## ScZr<sub>2</sub>N<sub>2</sub> (space group Immm)
r2SCAN results
shear modulus G: 98 GPa
modulus of elasticity in tension: 246 GPa